First-principles data

DFT (PBEsol) gives the ordered TlCl0.5Br0.5(11-20) surface (space group No. 166) (6.8 Å thick film) a mean nearest-neighbour distance of 3.110 Å, a geometric slab thickness excluding atomic radii of 4.609 Å and a shortest interatomic distance of 3.059 Å.
DFT (LDA) predicts that a neutral Hf antisite on the Nb site in Hf3Nb2Ga3 (space group No. 193) (32-atom supercell, referenced to the pure elements) has an E_f of 0.1 eV.